DFT results

According to r2SCANh, zinc silicon phosphide (ZnSiP2) (Pna21) (under uniaxial strain of +0.75% in the [100] direction) has a theoretical band gap of 2.4 eV. In experiments on unstrained ZnSiP2 (I-42d), the band gap is 2.08 eV (300 K, pseudodirect, reflectance spectra).